{"compound": "gaseous PH2(SMe)", "system": "name: (methanethiolato)phosphine", "method": "binary-encounter-Bethe (BEB) theory on Hartree-Fock orbitals with an ωB97M-V threshold", "remark": "not checked against measurements", "total ionization cross section at an incident electron energy of 10 eV [Å²]": 0.163, "total ionization cross section at an incident electron energy of 12 eV [Å²]": 0.900, "total ionization cross section at an incident electron energy of 15 eV [Å²]": 2.30, "total ionization cross section at an incident electron energy of 20 eV [Å²]": 4.89, "total ionization cross section at an incident electron energy of 30 eV [Å²]": 8.31, "total ionization cross section at an incident electron energy of 50 eV [Å²]": 10.7}